Computed values

rhombohedral thallium aluminum oxide (TlAlO2) (#155) | r²SCAN | me* 0.62 m_e
tetragonal cesium nickel oxide (Cs2NiO2) (#139) | r2SCAN+rVV10 | me* 44.24 m_e
LuBeAlC2 (P3m1) | r2SCAN+rVV10 | me* 0.40 m_e
orthorhombic sodium hydroxide | r2SCAN+rVV10 | me* 0.51 m_e
cubic indium chromium oxide (In3Cr5O12) (#199) | r2SCAN+U | me* 1.97 m_e
trigonal CaAs2O6 (#162) | r²SCAN | me* 0.49 m_e
HgInAlS4 (I-4) | r²SCAN | me* 0.23 m_e
half-Heusler BiRhZr | r2SCAN+D4 | me* 1.31 m_e